| Crystal | Symmetry | Functional | Energy separation ΔE to the next valence band [eV] |
|---|---|---|---|
| Na$_{6}$SeO$_{6}$ | #148 | DFT (r2SCAN) | 0.00 |
| La2MgZnSe5 | Cmc21 | DFT (r2SCAN) | 0.04 |